Relaxed structures from a DFT study of interstitial O near the interface of amorphous HfO2 on amorphous In2O3

They can include metastable forms and reference structures, such as a clean host or a free molecule. Learned potentials proposed many of the starting structures, and made any amorphous part.

A periodic cell (Hf40In52O159), relaxed in r2SCAN:
251
Lattice="11 0 0 0 11 0 0 0 26.2338" pbc="T T T"
O 10.893 9.494 0.02
O 9.523 7.151 0.24
Hf 7.73 8.161 0.194
O 5.852 9.496 0.225
Hf 5.523 5.532 0.295
O 10.986 4.586 0.426
O 3.855 6.515 0.535
In 9.84 0.245 0.603
O 1.07 0.834 0.573
In 1.786 5.728 0.611
O 7.738 0.873 0.718
O 2.719 3.705 0.986
O 2.802 9.679 1.122
In 5.726 0.37 1.362
In 0.774 2.917 1.423
In 4.36 8.335 1.459
O 3.771 1.292 1.584
O 6.482 7.259 1.647
O 8.675 9.358 1.647
O 9.908 1.995 1.865
In 10.712 8.366 1.93
In 7.934 2.89 2.01
O 5.549 4.66 2.077
O 1.47 7.261 2.112
In 2.125 0.15 2.461
O 6.102 2.05 2.583
In 4.187 3.103 2.671
O 1.025 4.759 2.91
O 8.24 4.753 2.989
O 0.213 10.198 3.133
O 5.594 10.151 3.157
O 1.373 1.956 3.297
In 7.456 9.166 3.286
In 6.487 5.956 3.43
O 4.242 7.49 3.414
In 10.145 5.331 3.582
O 9.907 7.431 3.671
In 2.347 6.449 3.809
In 10.263 1.407 3.881
O 8.235 2.033 4.046
O 3.482 4.507 4.191
In 6.384 0.964 4.532
O 7.062 7.609 4.51
O 2.721 10.57 4.493
O 4.427 2.047 4.6
O 10.415 3.415 4.73
In 1.552 3.596 4.695
In 4.245 9.043 4.86
O 7.909 10.431 4.865
In 0.815 9.649 5.149
O 2.231 8.043 5.296
O 6.444 5.03 5.401
In 8.321 3.587 5.505
O 1.269 5.575 5.592
In 8.888 7.525 5.587
O 10.554 0.515 5.696
O 9.239 5.506 5.67
In 4.831 3.762 5.797
In 3.33 0.926 6.029
O 5.192 10.708 6.109
O 6.734 2.387 6.218
O 1.811 2.407 6.424
O 10.275 8.855 6.442
O 4.611 7.941 6.658
In 8.916 10.51 6.662
In 2.635 6.729 7.003
In 10.738 5.015 7.052
In 6.02 6.367 7.134
O 4.193 5.224 7.231
O 7.58 7.872 7.191
O 1.331 10.455 7.24
O 4.259 2.39 7.413
O 9.617 3.157 7.423
In 0.201 1.589 7.499
O 2.733 10.601 7.648
In 6.033 1.393 7.88
In 5.664 9.366 7.899
O 1.571 4.945 8.129
O 7.366 10.741 8.094
O 10.037 0.105 8.409
O 10.117 6.506 8.399
In 2.96 3.536 8.539
O 7.282 5.164 8.598
O 1.712 7.617 8.621
In 0.247 9.081 8.596
O 4.773 0.03 9.078
In 8.237 7.162 9.103
O 5.93 7.679 9.128
O 1.5 2.029 9.305
In 8.69 3.497 9.351
O 6.651 2.407 9.61
In 2.697 0.288 9.724
O 9.489 8.853 9.725
In 0.776 5.982 9.761
O 10.488 4.292 9.959
In 8.599 10.814 10.009
O 4.035 4.146 10.178
In 6.025 4.492 10.166
O 1.326 9.915 10.402
O 9.318 1.806 10.65
In 5.597 0.868 10.908
O 6.664 10.025 10.914
In 0.34 2.8 11.082
O 7.891 7.303 11.208
In 5.661 8.008 11.182
O 7.836 4.28 11.3
O 3.551 7.411 11.262
O 3.608 1.13 11.416
O 1.669 4.711 11.527
O 0.433 7.127 11.454
O 5.717 5.888 11.726
In 9.666 8.255 11.833
In 1.971 8.573 11.878
In 3.654 5.398 11.967
O 9.038 10.284 12.066
In 8.294 2.613 12.443
O 6.741 1.228 12.543
O 0.95 1.558 12.747
In 7.646 5.862 12.757
O 10.241 3.664 12.87
In 0.212 5.494 12.947
In 3.015 2.265 13.094
O 4.468 3.697 13.123
O 5.833 8.66 13.207
In 7.183 10.261 13.209
O 0.211 9.025 13.295
O 9.488 6.777 13.422
In 10.448 10.955 13.395
O 3.125 9.063 13.553
O 9.27 1.577 14.031
O 7.226 3.53 14.187
O 1.619 3.909 14.213
O 3.969 6.085 14.162
O 3.645 1.016 14.624
Hf 0.125 2.648 14.611
O 6.681 6.054 14.585
O 0.777 6.417 14.745
Hf 4.535 8.091 14.725
O 8.774 9.326 14.662
Hf 5.4 4.331 14.814
In 2.252 10.425 14.825
O 6.899 0.356 15.147
Hf 10.447 8.021 15.136
O 0.509 0.543 15.153
Hf 2.435 5.512 15.529
Hf 7.94 2.214 15.617
O 9.701 3.65 15.654
O 1.209 8.821 15.722
O 3.597 3.863 15.932
O 6.191 8.445 15.852
O 3.869 9.752 16.086
Hf 4.932 0.626 16.201
O 5.905 2.611 16.254
O 9.227 6.542 16.267
O 3.353 7.181 16.343
Hf 7.15 6.845 16.459
Hf 8.086 10.076 16.481
O 9.144 0.836 16.59
O 0.904 2.454 16.604
O 5.705 5.364 16.72
O 10.051 9.364 16.891
Hf 9.404 4.75 17.291
Hf 0.1 0.771 17.404
O 1.747 5.064 17.375
Hf 2.285 8.528 17.391
O 8.049 3.24 17.471
O 6.261 10.731 17.483
O 3.672 1.176 17.634
Hf 2.579 3.13 17.653
O 7.842 8.375 17.767
O 1.532 10.421 17.871
Hf 6.252 3.992 18.01
O 0.671 7.492 18.135
O 7.66 5.621 18.251
O 4.409 3.449 18.556
O 10.617 4.461 18.791
Hf 9.927 8.623 18.807
O 8.496 10.383 18.811
O 10.089 1.566 19.034
O 1.505 1.677 18.954
Hf 6.582 9.675 19.121
O 3.174 9.043 19.211
Hf 2.933 0.155 19.376
Hf 1.219 5.834 19.375
O 5.843 7.838 19.375
O 2.139 3.897 19.639
O 3.161 6.272 19.579
O 9.081 7.184 19.895
O 4.972 10.716 19.91
Hf 0.249 2.933 20.132
O 6.144 4.471 20.086
Hf 7.158 6.405 20.214
O 10.519 9.896 20.24
Hf 8.95 0.6 20.419
Hf 4.1 3.668 20.527
Hf 4.04 7.67 20.523
O 7.212 1.795 20.578
O 0.533 7.414 20.662
O 3.677 1.703 20.779
O 7.2 10.238 21.048
O 0.299 4.912 21.188
O 1.94 10.749 21.212
O 9.59 2.49 21.331
O 8.439 5.133 21.29
Hf 5.635 0.771 21.534
O 5.497 6.65 21.525
Hf 0.865 9.095 21.733
Hf 7.46 3.483 21.82
Hf 9.913 6.529 21.836
O 1.099 2.469 21.993
O 3.21 4.723 21.983
O 7.817 7.598 21.976
O 5.384 2.846 22.145
O 2.803 8.049 22.062
O 9.342 0.119 22.36
O 10.029 8.524 22.634
O 4.265 10.921 22.723
Hf 2.481 1.058 22.823
Hf 8.061 9.557 22.872
Hf 1.328 4.446 23.027
O 6.48 4.769 23.202
O 0.637 6.449 23.233
Hf 10.244 1.787 23.274
Hf 6.536 6.786 23.384
O 6.795 0.31 23.496
O 8.222 2.756 23.49
Hf 4.456 4.396 23.613
O 6.184 8.818 23.636
O 0.822 0.594 23.818
O 3.004 2.82 23.813
O 1.173 9.032 23.824
O 9.181 6.288 23.88
O 10.76 3.657 24.008
O 4.607 6.422 24.015
Hf 2.651 7.305 24.027
O 2.518 5.229 24.501
Hf 5.049 10.298 24.528
Hf 10.487 7.871 24.682
O 8.605 9.029 24.79
O 3.149 0.425 24.865
O 3.545 8.915 24.909
O 9.373 1.11 24.997
Hf 7.448 1.77 25.088
In 9.412 4.771 25.331
O 6.908 6.556 25.435
O 4.978 3.895 25.515
O 5.492 1.144 25.555
O 1.293 7.377 25.612
Hf 1.804 10.08 25.567
In 3.543 2.247 25.871
O 7.869 3.584 26.156

A periodic cell (Hf40In52O159, charge -2), relaxed in r2SCAN:
251
Lattice="11 0 0 0 11 0 0 0 26.2338" pbc="T T T"
O 10.889 9.475 0.021
O 9.494 7.081 0.189
Hf 7.734 8.127 0.223
O 5.83 9.486 0.225
Hf 5.52 5.542 0.301
O 1.069 0.837 0.541
O 10.975 4.586 0.479
O 3.836 6.511 0.492
In 9.825 0.229 0.598
O 7.738 0.835 0.698
In 1.769 5.742 0.723
O 2.719 3.709 0.965
O 2.797 9.736 1.083
In 5.736 0.368 1.37
In 0.786 2.886 1.38
In 4.296 8.333 1.427
O 3.794 1.312 1.574
O 6.465 7.217 1.601
O 8.703 9.317 1.661
O 9.914 1.977 1.838
In 7.962 2.921 2.015
In 10.797 8.457 1.996
O 5.56 4.663 2.068
O 1.583 7.393 2.112
In 2.15 0.185 2.462
O 6.128 2.07 2.56
In 4.202 3.112 2.696
O 8.302 4.843 2.822
O 1.13 4.896 2.901
O 5.643 10.209 3.199
O 0.232 10.277 3.167
O 1.414 2.019 3.263
In 7.501 9.231 3.338
In 6.551 5.96 3.408
O 4.279 7.551 3.392
In 10.18 5.322 3.528
O 10.059 7.423 3.673
In 2.382 6.54 3.848
In 10.292 1.405 3.87
O 8.273 2.1 4.038
O 3.554 4.549 4.202
In 6.404 1.031 4.528
O 7.219 7.592 4.473
O 2.762 10.646 4.459
O 4.44 2.044 4.62
O 10.472 3.44 4.607
In 1.605 3.667 4.677
In 4.299 9.117 4.835
O 7.927 10.514 4.899
O 2.305 8.134 5.343
In 0.94 9.799 5.273
O 6.568 4.999 5.352
In 8.443 3.586 5.58
In 9.069 7.529 5.559
O 10.617 0.546 5.714
O 9.406 5.507 5.719
O 1.399 5.626 5.664
In 4.906 3.768 5.8
In 3.268 0.965 6.115
O 6.801 2.391 6.224
O 5.079 10.697 6.201
O 1.848 2.669 6.504
O 4.75 7.87 6.535
O 10.417 8.913 6.491
In 8.925 10.501 6.703
In 2.857 6.735 6.966
In 6.205 6.376 7.061
In 10.893 5.087 7.164
O 7.806 7.779 7.176
O 4.378 5.215 7.276
O 4.302 2.401 7.401
O 9.73 3.186 7.399
O 1.823 10.927 7.367
In 0.314 1.571 7.519
In 6.066 1.346 7.837
In 5.363 9.327 8.018
O 7.341 10.667 8.132
O 1.79 5.226 8.257
O 10.095 0.062 8.415
In 2.98 3.54 8.519
O 10.462 6.767 8.483
O 7.425 5.162 8.599
O 2.178 8.063 8.558
In 0.191 9.07 8.609
O 3.259 9.013 8.928
O 4.687 0.141 8.995
In 8.314 7.168 9.125
O 6.027 7.632 9.093
In 8.701 3.432 9.307
O 1.536 2.07 9.357
In 2.577 0.1 9.498
O 6.674 2.39 9.577
O 10.523 4.285 9.829
O 9.446 8.87 9.791
In 0.843 5.914 9.944
In 8.548 10.801 9.999
In 6.049 4.495 10.091
O 4.065 4.051 10.217
O 1.103 9.927 10.474
O 9.336 1.779 10.659
In 5.509 0.841 10.841
O 6.547 9.979 10.92
In 0.335 2.795 11.058
O 7.896 7.277 11.234
In 5.627 7.953 11.151
O 7.848 4.261 11.281
O 3.51 7.322 11.312
O 3.502 0.857 11.358
O 0.455 7.134 11.536
O 1.646 4.663 11.587
O 5.714 5.837 11.715
In 1.993 8.617 11.836
In 9.653 8.258 11.874
In 3.663 5.317 11.977
O 8.949 10.281 12.1
In 8.239 2.578 12.412
O 6.654 1.217 12.492
In 7.647 5.823 12.749
O 0.949 1.584 12.773
O 10.214 3.649 12.837
In 3.068 2.084 12.95
In 0.195 5.477 13.042
O 4.378 3.628 13.163
O 5.781 8.6 13.215
In 7.085 10.243 13.178
In 10.463 0.012 13.28
O 0.146 9.057 13.344
O 9.48 6.756 13.453
O 3.07 9.048 13.567
O 9.23 1.57 14.013
O 7.162 3.492 14.165
O 3.971 6.04 14.197
O 1.49 4.008 14.296
O 3.62 0.986 14.616
Hf 0.094 2.646 14.609
O 6.696 6.008 14.592
Hf 4.483 8.065 14.722
O 8.661 9.216 14.722
Hf 5.352 4.31 14.819
O 0.768 6.485 14.794
In 2.197 10.417 14.828
O 6.852 0.344 15.132
O 0.456 0.537 15.143
Hf 10.414 8.045 15.15
Hf 7.901 2.208 15.597
O 9.65 3.645 15.641
Hf 2.395 5.508 15.552
O 1.175 8.846 15.762
O 6.094 8.399 15.89
O 3.552 3.845 15.952
O 3.817 9.751 16.101
Hf 4.891 0.607 16.198
O 5.866 2.599 16.256
O 9.222 6.538 16.296
Hf 7.126 6.835 16.439
O 3.312 7.178 16.358
Hf 8.052 10.075 16.472
O 9.096 0.842 16.583
O 0.86 2.433 16.615
O 5.669 5.354 16.715
O 10.041 9.433 16.915
Hf 9.375 4.74 17.286
Hf 0.051 0.736 17.39
O 1.704 5.053 17.392
Hf 2.265 8.531 17.403
O 8.01 3.234 17.461
O 6.225 10.716 17.476
O 3.637 1.166 17.634
Hf 2.541 3.114 17.653
O 7.829 8.377 17.752
O 1.501 10.417 17.904
Hf 6.217 3.984 18.002
O 0.64 7.496 18.144
O 7.625 5.616 18.242
O 4.379 3.43 18.558
O 10.582 4.45 18.794
Hf 9.902 8.625 18.803
O 8.461 10.384 18.821
O 10.064 1.552 19.029
O 1.481 1.67 18.968
Hf 6.557 9.674 19.119
O 3.163 9.046 19.225
Hf 2.907 0.153 19.384
Hf 1.189 5.828 19.375
O 5.822 7.838 19.373
O 2.115 3.894 19.639
O 3.127 6.285 19.564
O 9.057 7.179 19.885
O 4.959 10.729 19.907
Hf 0.227 2.924 20.126
O 6.119 4.461 20.078
Hf 7.137 6.398 20.204
O 10.49 9.884 20.247
Hf 8.934 0.591 20.424
Hf 4.082 3.648 20.526
Hf 4.016 7.662 20.529
O 7.198 1.787 20.575
O 0.512 7.408 20.666
O 3.641 1.692 20.799
O 7.181 10.229 21.053
O 0.276 4.906 21.183
O 1.915 10.738 21.218
O 9.576 2.483 21.326
O 8.422 5.125 21.27
Hf 5.629 0.757 21.545
O 5.481 6.644 21.511
Hf 0.847 9.081 21.744
Hf 7.444 3.477 21.814
Hf 9.89 6.523 21.834
O 1.076 2.464 21.995
O 3.195 4.718 21.959
O 7.802 7.594 21.968
O 5.373 2.833 22.137
O 2.781 8.038 22.07
O 9.331 0.116 22.365
O 10.012 8.518 22.637
O 4.252 10.901 22.716
Hf 2.48 1.059 22.817
Hf 8.049 9.553 22.88
Hf 1.311 4.443 23.023
O 6.463 4.77 23.174
O 0.623 6.443 23.222
Hf 10.233 1.794 23.276
Hf 6.524 6.786 23.378
O 6.78 0.301 23.489
O 8.207 2.732 23.471
Hf 4.437 4.407 23.604
O 6.165 8.817 23.62
O 0.819 0.588 23.818
O 3 2.819 23.798
O 1.154 9.016 23.837
O 9.167 6.271 23.852
O 10.748 3.661 24.026
O 4.593 6.435 23.99
Hf 2.629 7.293 24.05
O 2.525 5.218 24.46
Hf 5.041 10.291 24.537
Hf 10.472 7.851 24.687
O 3.156 0.444 24.847
O 8.585 9.013 24.795
O 3.521 8.921 24.91
O 9.371 1.102 24.989
Hf 7.447 1.773 25.096
In 9.41 4.821 25.382
O 6.901 6.546 25.409
O 5.497 1.141 25.548
O 4.992 3.902 25.491
Hf 1.786 10.123 25.545
O 1.258 7.306 25.615
In 3.568 2.262 25.867
O 7.878 3.569 26.138

A periodic cell (Hf40In52O159, charge -1, net moment 1 μB), relaxed in r2SCAN:
251
Lattice="11 0 0 0 11 0 0 0 26.2338" pbc="T T T"
O 10.896 9.487 0.018
Hf 7.725 8.142 0.223
O 5.838 9.49 0.246
Hf 5.506 5.539 0.292
O 9.526 7.156 0.272
O 10.975 4.57 0.424
O 3.829 6.509 0.537
In 9.843 0.23 0.62
O 1.078 0.839 0.552
O 7.744 0.847 0.724
In 1.77 5.718 0.682
O 2.721 3.695 0.976
O 2.801 9.707 1.109
In 5.732 0.369 1.373
In 0.773 2.897 1.396
In 4.321 8.327 1.465
O 3.787 1.297 1.583
O 6.437 7.236 1.624
O 8.667 9.335 1.681
O 9.914 1.973 1.872
In 10.731 8.368 1.928
In 7.951 2.889 2.014
O 5.561 4.659 2.066
O 1.529 7.321 2.119
In 2.137 0.17 2.46
O 6.11 2.061 2.589
In 4.194 3.109 2.681
O 1.06 4.806 2.867
O 8.287 4.794 2.885
O 0.203 10.225 3.094
O 5.611 10.216 3.215
O 1.384 1.98 3.271
In 7.467 9.235 3.347
In 6.546 5.954 3.408
O 4.242 7.579 3.449
In 10.169 5.322 3.558
O 10.07 7.437 3.724
In 2.357 6.507 3.843
In 10.28 1.414 3.907
O 8.252 2.065 4.05
O 3.502 4.565 4.156
In 6.332 1.019 4.548
O 7.207 7.59 4.463
O 2.68 10.625 4.516
O 4.368 2.073 4.625
O 10.456 3.419 4.688
In 1.592 3.627 4.654
In 4.23 9.122 4.91
O 7.892 10.517 4.909
In 0.816 9.673 5.104
O 2.236 8.098 5.336
O 6.466 5.061 5.37
In 8.362 3.587 5.539
O 9.3 5.475 5.637
O 1.311 5.598 5.587
In 9.024 7.5 5.605
O 10.653 0.478 5.707
In 4.815 3.83 5.786
In 3.23 0.94 6.165
O 6.732 2.438 6.179
O 5.058 10.761 6.188
O 1.808 2.553 6.439
O 10.382 8.903 6.474
O 4.608 8.039 6.713
In 8.901 10.469 6.697
In 10.806 4.967 7.04
In 2.663 6.781 7.045
In 6.076 6.477 7.089
O 7.705 7.896 7.13
O 4.254 5.327 7.211
O 4.264 2.485 7.384
O 9.668 3.134 7.413
In 0.314 1.554 7.536
O 1.871 10.876 7.615
In 6.075 1.492 7.856
In 5.443 9.452 8.136
O 7.317 10.759 8.092
O 1.636 5.028 8.155
O 10.123 6.469 8.327
O 10.054 0.113 8.383
O 7.34 5.171 8.547
In 2.958 3.546 8.582
O 1.681 7.72 8.612
In 0.33 9.278 8.584
O 4.692 0.35 8.977
In 8.28 7.199 9.07
O 6.052 7.641 9.072
In 8.709 3.525 9.342
O 1.508 2.106 9.367
O 6.694 2.472 9.595
In 2.636 0.217 9.694
In 0.739 6.056 9.73
O 9.527 8.884 9.678
O 3.98 9.362 9.941
O 10.48 4.345 9.973
In 8.567 10.826 9.995
In 6.058 4.585 10.106
O 4.091 4.114 10.187
O 1.13 10.02 10.521
O 9.325 1.819 10.648
O 6.626 10.111 10.817
In 5.535 0.952 10.891
In 0.351 2.839 11.079
In 5.504 8.086 11.085
O 3.439 7.277 11.246
O 7.906 7.368 11.174
O 7.826 4.326 11.315
O 3.544 1.136 11.409
O 1.661 4.671 11.541
O 0.435 7.135 11.453
O 5.692 5.959 11.674
In 9.686 8.283 11.793
In 1.992 8.608 11.789
In 3.656 5.326 11.963
O 8.997 10.285 12.062
In 8.278 2.64 12.434
O 6.719 1.248 12.52
O 0.926 1.567 12.748
In 7.608 5.962 12.703
O 10.234 3.666 12.883
In 0.196 5.501 12.919
In 3 2.248 13.091
O 4.479 3.665 13.127
O 5.796 8.662 13.146
In 7.144 10.267 13.161
O 0.184 9.043 13.302
In 10.483 10.997 13.281
O 9.487 6.794 13.403
O 3.098 9.025 13.521
O 9.255 1.561 14.012
O 7.208 3.492 14.205
O 1.63 3.869 14.221
O 3.97 6.051 14.158
O 3.621 0.987 14.62
Hf 0.112 2.633 14.605
O 6.681 6.032 14.56
O 0.765 6.389 14.735
Hf 4.518 8.062 14.685
O 8.706 9.244 14.675
Hf 5.404 4.308 14.808
In 2.22 10.388 14.79
O 6.877 0.332 15.128
O 0.487 0.521 15.133
Hf 10.424 8.012 15.095
Hf 2.424 5.485 15.513
Hf 7.928 2.185 15.61
O 9.69 3.622 15.662
O 1.192 8.794 15.717
O 6.153 8.408 15.833
O 3.597 3.84 15.938
O 3.842 9.726 16.064
Hf 4.914 0.596 16.184
O 5.895 2.577 16.268
O 9.221 6.516 16.26
O 3.339 7.156 16.324
Hf 7.144 6.826 16.431
Hf 8.071 10.046 16.453
O 9.127 0.807 16.583
O 0.896 2.424 16.607
O 5.708 5.342 16.707
O 10.044 9.363 16.887
Hf 9.394 4.729 17.287
Hf 0.085 0.734 17.379
O 1.741 5.042 17.37
Hf 2.282 8.508 17.37
O 8.04 3.217 17.474
O 6.242 10.691 17.467
O 3.665 1.146 17.632
Hf 2.574 3.105 17.641
O 7.829 8.354 17.749
O 1.521 10.395 17.872
Hf 6.245 3.969 18
O 0.668 7.475 18.141
O 7.649 5.604 18.247
O 4.405 3.42 18.556
O 10.611 4.437 18.788
Hf 9.92 8.604 18.792
O 8.485 10.356 18.816
O 10.087 1.533 19.026
O 1.504 1.649 18.957
Hf 6.577 9.652 19.11
O 3.175 9.016 19.203
Hf 2.926 0.129 19.366
Hf 1.216 5.811 19.366
O 5.842 7.816 19.383
O 2.136 3.873 19.632
O 3.158 6.248 19.582
O 9.075 7.166 19.892
O 4.971 10.699 19.904
Hf 0.248 2.905 20.119
O 6.142 4.446 20.084
Hf 7.155 6.38 20.211
O 10.514 9.864 20.24
Hf 8.954 0.569 20.416
Hf 4.1 3.639 20.522
Hf 4.035 7.648 20.525
O 7.218 1.767 20.581
O 0.534 7.386 20.67
O 3.671 1.675 20.788
O 7.194 10.21 21.052
O 0.298 4.887 21.183
O 1.942 10.716 21.213
O 9.597 2.459 21.328
O 8.441 5.109 21.288
Hf 5.639 0.743 21.529
O 5.495 6.63 21.53
Hf 0.863 9.066 21.738
Hf 7.462 3.458 21.818
Hf 9.915 6.507 21.835
O 1.1 2.44 21.987
O 3.214 4.7 21.971
O 7.82 7.572 21.983
O 5.39 2.82 22.141
O 2.802 8.022 22.074
O 9.346 0.091 22.362
O 10.027 8.499 22.642
O 4.273 10.893 22.723
Hf 2.495 1.039 22.81
Hf 8.059 9.533 22.876
Hf 1.333 4.424 23.016
O 6.484 4.75 23.197
O 0.636 6.422 23.229
Hf 10.253 1.756 23.269
Hf 6.54 6.767 23.391
O 6.802 0.284 23.502
O 8.231 2.73 23.487
Hf 4.457 4.381 23.609
O 6.178 8.798 23.64
O 0.838 0.561 23.815
O 3.012 2.8 23.803
O 1.166 8.997 23.838
O 9.186 6.261 23.89
O 10.771 3.624 24.005
O 4.615 6.406 24.035
Hf 2.642 7.279 24.047
O 2.53 5.205 24.476
Hf 5.05 10.279 24.538
Hf 10.481 7.844 24.695
O 8.591 8.997 24.799
O 3.164 0.422 24.857
O 3.534 8.904 24.918
O 9.386 1.079 24.998
Hf 7.46 1.738 25.088
In 9.413 4.726 25.315
O 6.92 6.536 25.438
O 4.983 3.886 25.51
O 5.503 1.129 25.557
O 1.271 7.317 25.622
Hf 1.798 10.096 25.55
In 3.557 2.243 25.867
O 7.883 3.541 26.146

A periodic cell (Hf40In52O159), relaxed in r2SCAN:
251
Lattice="11 0 0 0 11 0 0 0 26.2338" pbc="T T T"
O 10.883 9.492 0.011
Hf 7.724 8.128 0.215
Hf 5.603 5.475 0.324
O 9.53 7.141 0.258
O 5.828 9.461 0.268
O 10.989 4.574 0.435
O 3.903 6.429 0.502
In 9.829 0.227 0.626
O 1.064 0.842 0.559
In 1.815 5.69 0.568
O 7.733 0.862 0.739
O 2.726 3.679 0.985
O 2.774 9.704 1.096
In 5.729 0.342 1.39
In 0.772 2.9 1.403
In 4.265 8.287 1.357
O 3.788 1.279 1.595
O 6.524 7.157 1.622
O 8.674 9.325 1.674
O 9.911 1.974 1.884
In 10.749 8.332 1.896
In 7.942 2.869 2.038
O 1.552 7.272 2.043
O 5.604 4.591 2.098
In 2.123 0.159 2.451
O 6.115 2.016 2.631
In 4.2 3.071 2.699
O 1.073 4.79 2.903
O 8.32 4.759 2.92
O 0.204 10.195 3.078
O 5.624 10.187 3.244
O 1.389 1.968 3.28
O 4.25 7.531 3.336
In 7.471 9.182 3.327
In 6.572 5.908 3.419
In 10.186 5.322 3.596
In 2.379 6.457 3.766
O 10.148 7.451 3.76
In 10.298 1.416 3.906
O 8.26 2.024 4.091
O 3.543 4.509 4.184
O 7.256 7.538 4.456
O 2.667 10.573 4.503
In 6.355 0.963 4.562
O 4.365 1.981 4.649
O 10.46 3.413 4.718
In 1.604 3.614 4.661
In 4.247 9.065 4.802
O 7.885 10.44 4.924
In 0.803 9.582 5.056
O 2.277 8.044 5.277
O 6.511 4.942 5.364
In 8.364 3.559 5.559
O 1.349 5.58 5.599
In 9.03 7.518 5.623
O 10.685 0.475 5.699
O 9.309 5.486 5.676
In 4.862 3.679 5.808
In 3.186 0.868 6.143
O 6.727 2.346 6.248
O 5.047 10.675 6.192
O 1.836 2.574 6.452
O 4.808 7.847 6.455
O 10.375 8.92 6.496
In 8.945 10.541 6.667
In 2.801 6.669 6.919
In 10.825 5.002 7.064
In 6.147 6.303 7.072
O 4.311 5.139 7.232
O 7.678 7.83 7.17
O 9.659 3.148 7.407
In 0.304 1.615 7.516
O 4.211 2.307 7.464
O 1.81 10.91 7.616
In 5.989 1.315 7.884
In 5.596 9.287 7.874
O 7.347 10.686 8.082
O 1.671 5.113 8.172
O 10.027 0.19 8.397
O 10.137 6.461 8.401
In 2.98 3.591 8.539
O 2.909 8.029 8.487
O 7.323 5.123 8.581
O 1.451 7.73 8.64
In 0.284 9.428 8.619
O 4.676 10.941 9.036
In 8.289 7.179 9.093
O 5.975 7.635 9.091
In 8.687 3.464 9.332
O 1.505 2.157 9.358
In 2.651 0.328 9.604
O 6.62 2.358 9.6
O 9.519 8.905 9.713
In 0.718 5.965 9.82
O 10.484 4.261 9.925
In 8.535 10.809 10.019
In 6.032 4.492 10.14
O 4.046 4.156 10.195
O 1.315 10.011 10.475
O 9.294 1.787 10.65
In 5.542 0.835 10.889
O 6.621 10.009 10.883
In 0.336 2.814 11.104
In 5.644 7.995 11.146
O 7.914 7.303 11.184
O 7.829 4.267 11.283
O 3.542 7.413 11.318
O 3.564 1.129 11.356
O 1.651 4.719 11.543
O 0.44 7.14 11.488
O 5.724 5.89 11.71
In 9.671 8.271 11.826
In 1.971 8.607 11.88
In 3.652 5.398 11.968
O 8.998 10.283 12.078
In 8.258 2.597 12.434
O 6.706 1.203 12.518
In 7.648 5.865 12.737
O 0.941 1.575 12.771
O 10.218 3.672 12.864
In 0.205 5.499 12.984
In 3.018 2.24 13.054
O 4.438 3.699 13.127
O 5.819 8.644 13.188
In 7.153 10.252 13.219
O 0.194 9.047 13.301
O 9.48 6.789 13.422
In 10.433 10.973 13.381
O 3.111 9.096 13.56
O 9.25 1.584 14.027
O 7.194 3.509 14.171
O 1.58 3.946 14.231
O 3.972 6.086 14.171
O 3.636 1.027 14.617
Hf 0.109 2.659 14.615
O 6.701 6.036 14.58
Hf 4.512 8.101 14.712
O 8.746 9.32 14.678
Hf 5.386 4.335 14.81
O 0.77 6.447 14.764
In 2.231 10.447 14.834
O 6.88 0.363 15.147
Hf 10.433 8.038 15.14
O 0.482 0.553 15.158
Hf 2.425 5.52 15.533
Hf 7.923 2.225 15.616
O 9.675 3.662 15.648
O 1.193 8.843 15.725
O 6.164 8.444 15.841
O 3.581 3.867 15.936
O 3.852 9.768 16.09
Hf 4.917 0.631 16.2
O 5.89 2.62 16.259
O 9.223 6.556 16.273
O 3.337 7.195 16.337
Hf 7.137 6.853 16.444
Hf 8.073 10.089 16.484
O 9.124 0.851 16.593
O 0.882 2.461 16.611
O 5.689 5.375 16.712
O 10.045 9.398 16.903
Hf 9.389 4.76 17.29
Hf 0.078 0.771 17.405
O 1.733 5.071 17.378
Hf 2.27 8.538 17.387
O 8.033 3.251 17.472
O 6.245 10.736 17.484
O 3.657 1.185 17.635
Hf 2.563 3.135 17.652
O 7.833 8.386 17.756
O 1.518 10.431 17.877
Hf 6.234 4.002 18.003
O 0.656 7.5 18.13
O 7.643 5.632 18.245
O 4.394 3.455 18.558
O 10.602 4.465 18.791
Hf 9.915 8.629 18.806
O 8.481 10.39 18.821
O 10.073 1.569 19.042
O 1.49 1.683 18.959
Hf 6.571 9.682 19.122
O 3.167 9.055 19.204
Hf 2.921 0.163 19.373
Hf 1.206 5.837 19.368
O 5.836 7.844 19.366
O 2.126 3.902 19.64
O 3.145 6.282 19.569
O 9.061 7.194 19.898
O 4.964 10.725 19.913
Hf 0.234 2.936 20.133
O 6.137 4.468 20.084
Hf 7.147 6.404 20.209
O 10.506 9.9 20.243
Hf 8.943 0.599 20.431
Hf 4.092 3.669 20.527
Hf 4.028 7.68 20.507
O 7.207 1.794 20.593
O 0.514 7.417 20.651
O 3.664 1.706 20.789
O 7.189 10.236 21.06
O 0.284 4.91 21.188
O 1.929 10.753 21.212
O 9.583 2.487 21.346
O 8.432 5.133 21.286
Hf 5.629 0.772 21.537
O 5.484 6.654 21.501
Hf 0.853 9.095 21.725
Hf 7.453 3.486 21.828
Hf 9.906 6.527 21.834
O 1.088 2.466 21.997
O 3.198 4.722 21.981
O 7.806 7.592 21.991
O 2.792 8.067 22.046
O 5.377 2.848 22.149
O 9.336 0.116 22.376
O 10.02 8.52 22.635
O 4.262 10.917 22.728
Hf 2.479 1.063 22.817
Hf 8.055 9.552 22.883
Hf 1.322 4.442 23.021
O 6.466 4.78 23.193
O 0.661 6.456 23.203
Hf 10.238 1.785 23.287
Hf 6.49 6.8 23.369
O 6.79 0.315 23.515
O 8.214 2.763 23.507
Hf 4.446 4.397 23.614
O 6.167 8.829 23.64
O 0.824 0.594 23.831
O 3.002 2.819 23.811
O 1.162 9.034 23.817
O 9.227 6.272 23.891
O 10.761 3.652 24.018
O 4.566 6.436 23.957
Hf 2.63 7.306 24.006
O 2.507 5.222 24.506
Hf 5.038 10.3 24.534
Hf 10.481 7.863 24.679
O 8.591 9.008 24.798
O 3.154 0.433 24.859
O 3.528 8.909 24.925
O 9.368 1.114 25.02
Hf 7.443 1.764 25.1
In 9.411 4.757 25.343
O 6.907 6.549 25.402
O 4.998 3.875 25.502
Hf 1.777 10.11 25.539
O 5.496 1.121 25.583
O 1.279 7.353 25.599
In 3.559 2.243 25.873
O 7.845 3.592 26.177
